β-Cu2HgI4 in I-42m, -2.4% uniaxial strain along [110] | GGA-PBE | mean electron effective mass 0.17 electron masses
titanium(IV) oxide(B) in C2/m, monoclinic, +1.6% isotropic strain within the (001) plane | LDA | mean electron effective mass 2.29 electron masses [lab value: unstrained TiO2 (anatase, I41/amd): electron mass = 1 m_e (single crystal)]
hexagonal indium telluride chloride in P63mc, hexagonal | PBE+D3(BJ) | mean electron effective mass 0.44 electron masses
tetragonal Hf2ZrSiO8 in I-4m2, tetragonal, +0.75% isotropic strain within the (001) plane | GGA-PBEsol | mean electron effective mass 0.58 electron masses
half-Heusler HfNiPb | WC (remark: doubtful: the gap is so narrow that the bands may be inverted) | mean electron effective mass 0.49 electron masses
AuReO4 in I41/a, on the lattice of AgReO4 | PBEsol+U | mean electron effective mass 0.55 electron masses
trigonal ordered Mg0.5Zn0.5O in P3m1, trigonal, under biaxial strain of +3% in the (0001) plane, other dimensions fixed | GGA-PBEsol | mean electron effective mass 0.23 electron masses
trigonal TiSiC2 in P3m1, trigonal | GGA-PBE | mean electron effective mass 0.95 electron masses
cubic BaZrO3 in Pm-3m, +0.75% shear strain between [001] and [110] | GGA-PBE | mean electron effective mass 0.50 electron masses
ordered W0.5Mo0.5Se2, sheet, both in-plane lattice constants changed by +1% | PW91 | mean electron effective mass 0.42 electron masses
cubic perovskite KPbBr3 in Pm-3m | r²SCAN | mean electron effective mass 0.22 electron masses
tetragonal CsYZr2O6 in P4/mmm, tetragonal | GGA-PBE | mean electron effective mass 0.53 electron masses